DFT results

We ran derived from r2SCAN and from the RPA on formation and cohesion (on r2SCAN's orbitals) on tetragonal Rh6BeAl5 [P4/mmm] and found that its volumetric heat of formation (RPA, exothermic positive) is 13.16 kJ/cm³. We ran derived from r2SCAN+rVV10 and from the RPA on formation and cohesion (on r2SCAN's orbitals) on LiZn2ScS4 [P3m1] and found that its volumetric heat of formation (RPA, exothermic positive) is 13.03 kJ/cm³. We ran derived from r2SCAN and from the RPA on formation and cohesion (on r2SCAN's orbitals) on tetragonal Rh5BeAl4 [P4/mmm] and found that its volumetric heat of formation (RPA, exothermic positive) is 13.11 kJ/cm³.